1. ordered Hf₀.₂₅Ti₀.₂₅Zr₀.₅O₂ [I4̄2m]: DFT-PBE electron effective mass 3.04 m_0
2. VZrSe₄ [Pc]: MACE-MPA-0 (machine-learned potential) formation energy per atom -0.82 eV/atom
3. Ta₂HfC₃ [Immm], +0.75% isotropic strain within the (001) plane: DFT-PBEsol mean atomic volume 11.4 Å³/atom
4. ZrAl₂BaO₆ [R32], at 4.5 GPa: DFT-PBEsol hole effective mass (harmonic mean over directions) 1.025 m_0
5. NiRu₃ [Immm], at 4.5 GPa: DFT-PBEsol cell parameter a 2.739 Å, length of lattice vector b 4.224 Å, lattice parameter c 8.732 Å, calculated density 11.90 g/cm3, mean nearest-neighbour distance 2.426 Å, shortest bond length from Ni to its first coordination sphere 2.396 Å
6. SnGaBaH [P3m1]: MACE-MPA-0 (machine-learned potential) lowest Γ-point phonon frequency excluding acoustic modes (imaginary reported as negative) 86.72 cm^-1
7. AlScBi₂O₆ [P4/mmm]: DFT-PBEsol electron effective mass 0.15 m_0
8. Ca₃AsCl₃ [Pm3̄m]: DFT-PBEsol arithmetic mean of the Voigt and Reuss shear moduli 27.14 GPa, E_Hill 66.74 GPa, C11 98.17 GPa, C12 12.60 GPa, C44 19.84 GPa